Simulation summary

When Ga3ZnAg2 (No. 12) is calculated with r2SCAN, the Ga 4p electron count per atom (filled states) is 2.3 and the normalized first moment of the occupied Ga 4p projected density of states about EF is -3.95 eV.
When WSr3O5Cl2 (No. 63) is calculated with r2SCAN, the W 5d electron count per atom (filled states) is 3.1, the band center ε_5d − E_VBM of occupied W states is -4.01 eV, the O 2p electron count per atom (filled states) is 5.0, the band center ε_2p − E_VBM of occupied O states is -2.08 eV, the Cl 3p electron count per atom (filled states) is 5.8 and the band center ε_3p − E_VBM of occupied Cl states is -1.91 eV.
We ran r2SCAN on Mg2GdEu (No. 123) and found that its Gd 4f electron count per atom (filled states) is 7.0 and its normalized first moment of the occupied Gd 4f projected density of states about EF is -5.77 eV.
We ran r2SCAN on Au4SrGe2 (No. 12) and found that its Au 5d electron count per atom (filled states) is 9.7, its normalized first moment of the occupied Au 5d projected density of states about EF is -4.58 eV, its Ge 4s electron count per atom (filled states) is 1.6, its normalized first moment of the occupied Ge 4s projected density of states about EF is -8.98 eV, its Ge 4p electron count per atom (filled states) is 3.2 and its normalized first moment of the occupied Ge 4p projected density of states about EF is -3.53 eV.
When La3MgFe8 (R3m) is calculated with r2SCAN, the La 5d electron count per atom (filled states) is 2.9, the normalized first moment of the occupied La 5d projected density of states about EF is -2.35 eV, the La 4f electron count per atom (filled states) is 0.2, the normalized first moment of the occupied La 4f projected density of states about EF is -1.48 eV, the Fe 3d electron count per atom (filled states) is 6.7 and the normalized first moment of the occupied Fe 3d projected density of states about EF is -2.48 eV.
We ran r2SCAN+rVV10 on CuLa2CsSe3S (No. 63) and found that its Cs 5p electron count per atom (filled states) is 6.0, its band center ε_5p − E_VBM of occupied Cs states is -8.05 eV, its La 5d electron count per atom (filled states) is 1.8, its La 4f electron count per atom (filled states) is 0.2, its band center ε_4f − E_VBM of occupied La states is -1.47 eV and its Cu 3d electron count per atom (filled states) is 9.8.
When C18H19N (No. 5) is calculated with r2SCAN+rVV10, the C 2p electron count per atom (filled states) is 2.9, the band center ε_2p − E_VBM of occupied C states is -4.39 eV, the H 1s electron count per atom (filled states) is 0.7, the band center ε_1s − E_VBM of occupied H states is -5.11 eV, the N 2p electron count per atom (filled states) is 3.6 and the band center ε_2p − E_VBM of occupied N states is -3.09 eV.
We ran r2SCAN+rVV10 on AuLa2RbS4 (No. 63) and found that its Rb 4p electron count per atom (filled states) is 6.0, its band center ε_4p − E_VBM of occupied Rb states is -10.40 eV, its La 5d electron count per atom (filled states) is 1.8, its La 4f electron count per atom (filled states) is 0.2, its band center ε_4f − E_VBM of occupied La states is -1.51 eV and its Au 5d electron count per atom (filled states) is 9.6.
When CaHAsO4 (P2/c) is calculated with r2SCAN, the O 2p electron count per atom (filled states) is 5.1 and the band center ε_2p − E_VBM of occupied O states is -2.42 eV.
We ran r2SCAN+U on CrPO4·H2O (No. 15) and found that its O 2p electron count per atom (filled states) is 5.0 and its band center ε_2p − E_VBM of occupied O states is -4.23 eV.
We ran r2SCAN on LaScZnAl (F-43m) and found that its Zn 3d electron count per atom (filled states) is 10, its normalized first moment of the occupied Zn 3d projected density of states about EF is -7.18 eV, its Al 3p electron count per atom (filled states) is 2.5 and its normalized first moment of the occupied Al 3p projected density of states about EF is -1.71 eV.
We ran r2SCAN on Ru2Ca (No. 63) and found that its Ru 4d electron count per atom (filled states) is 7.4 and its normalized first moment of the occupied Ru 4d projected density of states about EF is -2.35 eV.